DFT results

VNbCN in P3m1 | GGA-PBE | formation energy -0.67 eV/atom
MoWO₅ in Cmcm | GGA-PBEsol | formation energy -1.90 eV/atom
BaO2 in I41/amd | GGA-PBEsol (remark: doubtful) | formation energy -0.96 eV/atom [experiment: BaO2 (I4/mmm): formation enthalpy -634.3 kJ/mol (single crystal, 298 K)]
Li₄SrSe₂Br₂ in P4/mmm | GGA-PBE | formation energy -1.49 eV/atom
MnCo₂Ni₃ in C2/m | GGA-PBEsol | formation energy 0.01 eV/atom
lanthanum scandate in P3̄m1 | MACE-MPA-0+D3(BJ) (machine-learned potential) | formation energy -3.56 eV/atom
TaMo3C4 in Pm-3m | GGA-PBE | formation energy -0.08 eV/atom
ordered Mg₀.₃₇₅Zn₀.₆₂₅Se in Pm | MACE-MPA-0 (machine-learned potential) | formation energy -0.91 eV/atom
KLaHf₂O₆ in Amm2 | LAK (remark: doubtful: it includes the strain energy of another functional's geometry) | formation energy -3.69 eV/atom
BiSbTe3 in C2/m | PET-MAD-S 1.6 (machine-learned potential) (remark: doubtful: it includes the strain energy of another functional's geometry) | formation energy -0.13 eV/atom
V₂STe₂ in P6̄m2 | GGA-PBEsol | formation energy -0.43 eV/atom
MoCoNi in P3m1 | LDA (remark: doubtful: it includes the strain energy of another functional's geometry) | formation energy 0.19 eV/atom
TiPt₃Si₃Ge in Pm | vdW-DF-cx | formation energy -0.56 eV/atom
MnNbGa₂ in Pmn2₁ | GGA-PBEsol (remark: not the ground state) | formation energy -0.17 eV/atom
ordered W₀.₅Mo₀.₅O₃ in P4/mmm | LDA (remark: doubtful: it includes the strain energy of another functional's geometry) | formation energy -2.35 eV/atom
BaSrPbSnO6 in P3m1 | GGA-PBE | formation energy -1.76 eV/atom